First-principles data

MgHf4N5 in I4/m
functional: r²SCAN
formation energy from the elements: -1.83 eV/atom

strontium nickel germanide (SrNi2Ge) in P63/mmc, hexagonal
functional: r2SCAN+rVV10
formation energy from the elements: -0.41 eV/atom

La2Co2Te in P63/mmc
functional: r²SCAN
formation energy from the elements: -0.70 eV/atom

Na3GdI2Br4 in P21/c, monoclinic
functional: r²SCAN
formation energy from the elements: -1.79 eV/atom

KGaTe2 in Fdd2
functional: r2SCAN+rVV10
formation energy from the elements: -0.79 eV/atom

Hg8Cd3RhTe8S4 in Cm, monoclinic
functional: r2SCAN+rVV10
formation energy from the elements: -0.24 eV/atom

InGeSb in P-3m1, trigonal
functional: r2SCAN+rVV10
formation energy from the elements: 0.01 eV/atom

barium beryllium nitride (Ba2BeN2) in I4/mmm, tetragonal
functional: r²SCAN
formation energy from the elements: -0.86 eV/atom